Computed values

formula	space group	case	functional	result
RbMgAgTe2	-	(100) film, about 9 Å thick	PBEsol+D3	IP 4.25 eV
cesium lead cadmium selenide Cs2PbCd2Se4	C2/m	-	DFT-PBEsol	CBM effective mass 0.41 m_e
Sr2Ga2Ge	C2/m	neutral Ge vacancy, 30-atom cell	r2SCAN+D3(BJ)-ATM+SOC	density of states within about 0.4 eV of the Fermi energy 0.429 states/eV per atom
cesium lead fluoride Cs2PbF6	P-3m1	-	hybrid DFT (HSE06)	theoretical max. energy gap near E_F 5.799 eV; theoretical ε(lowest unoccupied) − ε(highest occupied) 5.799 eV
barium manganese platinum oxide BaMnPtO6	P312	(11-20) surface plane, 10.2 Å film	BLYP	net magnetization 0.11 Bohr magnetons per atom
lanthanum ruthenium platinum phosphide La2RuPt3P4	P-4m2	scandium at the lanthanum position (Sc(La)), 1 in 8	hybrid DFT (HSE06)	density of states within about 0.4 eV of the Fermi energy 0.296 states/eV per atom
lithium strontium phosphide LiSrP	P63/mmc	(11-20) surface plane, 10.9 Å film	AM05	electron affinity (EA) 1.96 eV
In2 Pd2 Rh1 Sn1 Y3	Cm	neutral tin on the indium site (Sn(In)), 27-atom cell	r2SCAN+SOC	density of states within about 0.4 eV of the Fermi energy 0.578 states/eV per atom